La5Ge3 in P63/mcm by vdW-DF3-opt2 → local spin moment on La 0.00 Bohr magnetons
C15 LaRu2 in Fd-3m by revPBE → local spin moment on La 0.00 Bohr magnetons, local spin moment on Ru 0.00 Bohr magnetons
La5Si3 in No. 140 by r2SCAN+D4 → local spin moment on La 0.35 Bohr magnetons
dhcp La by PBE0 → local spin moment on La 0.00 Bohr magnetons